First-principles data

Task: estimate the DFT (PBEsol) result for wurtzite AlN with Mg on 8.33% of the cation sites and Ti on 8.33% of the cation sites ((0001) film at -1% biaxial strain, one quasi-random Al40Mg4Ti4N48 cell) (remark: not checked against measurements).
Answer: a-axis lattice constant 3.124 Å and lattice parameter c 5.022 Å

Q: What does r2SCAN + Boltzmann transport with a constant mean free path give for Ca3Hg2 (#127) (after r2SCAN structural relaxation) (remark: this method missed its lab check; the bands' parts of the mean Hall coefficient nearly cancel, so unequal scattering could change even its sign)?
A: The ordinary Hall coefficient R0 at 295 K in a weak field parallel to a (negative for electron-like carriers) is -1.65 ×10⁻¹⁰ m³/C, the low-field ordinary Hall coefficient RH at 295 K for B ∥ c is 4.57 ×10⁻¹⁰ m³/C and the ordinary Hall coefficient R0 in the weak-field limit at 295 K, averaged over directions (negative for electron-like carriers) is 0.421 ×10⁻¹⁰ m³/C.

Task: estimate the optB88-vdW//rev-vdW-DF2 result for the reaction Ta((CH3)3CN)(N(CH3)2)3(NH3)* → Ta((CH3)3CN)(N(CH3)2)3(NH2)* + H* on N-terminated ε-TaN(10-11) (remark: the same calculation in rev-vdW-DF2 missed its lab check; further bonds break past the saddle).
Answer: Ea from the adsorbed reactant 0.40 eV

Task: estimate the DD-PBE0 on HSE06 geometries result for Al on Sn's site in rutile SnO2 (P42/mnm) (charge +1, spin 1, about C1 symmetry, nucleus: Sn with 6 O at 2.06 to 2.09 Å, 3.68 Å from the atom with the most spin) (remark: the isotropic part lacks core polarization).
Answer: a_iso(¹¹⁹Sn) 14.6 MHz and anisotropic ¹¹⁹Sn hyperfine coupling constant b (A∥ = a + 2b) -0.27 MHz

Q: What does r2SCAN meta-GGA give for an O atom (bonded to 1 In and 2 Ga at 1.78 to 2.05 Å) in amorphous In-Ga oxide (In:Ga = 1:1) (defect-free, quenched sample 1) (remark: such values missed their lab check; a learned potential made the glass)?
A: The ¹⁷O NMR quadrupolar coupling parameter C_Q is -4.28 MHz and the EFG asymmetry parameter η is 0.86.

Task: estimate the ωB97M-V//ωB97X-D3(BJ) result for gaseous Mo(EtCp)(CO) (name: carbonyl(ethylcyclopentadienyl)molybdenum).
Answer: cation relaxation energy (E_relaxed − E_neutral geometry) -0.32 eV

Task: estimate the LAK on r2SCAN geometries result for an O atom (bonded to 3 Ga; 2.68 Å from the defect) at an O vacancy holding two H (charge 0; as two H on metals; the missing O was bonded to 1 In, 1 Ga and 2 Zn; nearest metals Zn at 1.7 Å, Ga at 1.9 Å, Zn at 2.3 Å, In at 2.4 Å and Zn at 3.5 Å) in non-crystalline In–Ga–Zn oxide with [In]:[Ga]:[Zn] = 1:3:2 (remark: such values missed their lab check; a learned potential made the glass).
Answer: ¹⁷O NMR quadrupolar coupling parameter C_Q 5.44 MHz

Task: estimate the PBEsol ΔSCF on r2SCAN+rVV10 geometries result for a surface N atom (bonded to 4 Ga; 2.5 Å below the surface's top heavy atom; one of 12 alike) of (0001) face of GaN with three quarters of its outermost gallium atoms bound to OH and the remainder to H2O (remark: its lab check passed, but had no case like this; the slab has an unscreened polarization field; the surface is metastable, as it has a lower form).
Answer: N 1s core-electron binding energy (CEBE) relative to vacuum after calibration to a single measured line 402.40 eV

Q: What does LC-ωPBE-D3(BJ)/SMD//B3LYP-D4 with no outer waters and a literature proton hydration energy give for the aqueous half-reaction [Ru(OH)2(H2O)4]⁺ + e⁻ ⇌ [Ru(OH)2(H2O)4] (remark: the same calculation in ωB97M-V/SMD missed its lab check; the method's mean absolute error on like measurements is 0.44 V)?
A: The standard redox potential (vs. SHE) is -0.98 V.

Q: What does HSE06 hybrid DFT give for V_O defect in the interface region of a-SiO2 on a-InGaZnO4, interface model 2 (interface 1, depth 6.6 Å into a-InGaZnO4, CN(Ga) = 3, CN(In) = 1) (remark: one site in one model; a metastable level; the glass itself may hold the carrier; a nearby site is lower; a lower state of another sort isn't counted; a lower structure may be missing; this method missed its lab check)?
A: The thermodynamic transition level ε(+2/+1) relative to the valence band maximum of amorphous InGaZnO4 is 2.55 eV, the trap depth below the conduction band of amorphous InGaZnO4, +2/+1 transition is 0.08 eV, the thermodynamic transition level ε(+2/+1) relative to the valence band maximum of amorphous SiO2 is 3.99 eV and the trap depth below the conduction band of amorphous SiO2, +2/+1 transition is 3.48 eV.

Q: What does r2SCAN meta-GGA give for an O atom (bonded to 2 In and 1 Ga at 1.79 to 2.24 Å) in non-crystalline In–Ga–Zn oxide with [In]:[Ga]:[Zn] = 2:2:1 (undefected host, quenched structure no. 3) (remark: such values missed their lab check; a learned potential made the glass)?
A: The ¹⁷O NMR quadrupolar coupling parameter C_Q is 5.08 MHz and the EFG asymmetry parameter η is 0.32.

Task: estimate the r2SCAN meta-GGA result for an In atom (bonded to 5 O and 1 H; to 6 O without the defect; 2.30 Å from the defect) at an O vacancy holding two H (charge +2; as one H on metal and a hydroxyl; the missing O was bonded to 3 In and 1 Ga; nearest metals Ga at 1.8 Å, In at 2.3 Å, In at 2.5 Å, In at 2.5 Å and Ga at 3.6 Å) in non-crystalline In–Ga–Zn oxide with [In]:[Ga]:[Zn] = 2:1:2 (remark: such values missed their lab check, which had only other elements; a learned potential made the glass).
Answer: ¹¹⁵In nuclear quadrupole coupling constant (C_Q) 102 MHz and EFG asymmetry parameter η 0.55

Q: What does transition-state theory on r2SCAN+rVV10 give for the reaction C6H4N3* + H2O → benzotriazole + OH* at a full inhibitor layer of benzotriazole (bound by benzotriazole → C6H4N3* + ½ H2; 4.7 per nm²) on bare Cu(111) (1.48 nm² cell, gas at 10 Pa) (remark: this method missed its lab check on layers' densities and losses)?
A: The base-10 logarithm of the reactive sticking coefficient, 250 °C is -5.9.

Q: What does scalar-relativistic CCSD(T) give for a neutral He atom interacting with a neutral Br atom in vacuum (collision: head-on, energy: CM frame, electronic state: lowest found) (remark: not checked against measurements)?
A: The apsis of the collision at 1 eV is 1.834 Å, the apsis of the collision at 3 eV is 1.512 Å, the apsis of the collision at 10 eV is 1.155 Å, the apsis of the collision at 30 eV is 0.858 Å, the apsis of the collision at 100 eV is 0.608 Å and the apsis of the collision at 300 eV is 0.4056 Å.

Q: What does harmonic transition-state theory on r2SCAN+rVV10//rev-vdW-DF2 give for the reaction CH3CH* → CH2CH* + H* on Si-terminated tetragonal WSi2(112) (remark: the same calculation in rev-vdW-DF2 missed its lab check on barriers; the surface itself rearranges)?
A: The log10 kf(200 °C) in s⁻¹ is 2.1, the log10 kf(300 °C) in s⁻¹ is 4.0 and the log10 kf(400 °C) in s⁻¹ is 5.3.

Task: estimate the r2SCAN+rVV10 result for a substrate-free Hf0.5Zr0.5O2 film 16 cation layers thick, cut parallel to the (110) plane of the monoclinic P21/c crystal (alternating Hf/Zr atomic layers, clean surfaces) (remark: not checked against measurements).
Answer: mean bond distance from O to its 2 nearest-neighbor cations at the surface where the vacuum level is lower 1.99 Å, mean net Bader charge of O with 2 nearest-neighbor cations at the face with the lower E_vac -1.24 e, mean bond distance from O to its 3 nearest-neighbor cations at the surface where the vacuum level is lower 2.11 Å and mean net Bader charge of O with 3 nearest-neighbor cations at the face with the lower E_vac -1.31 e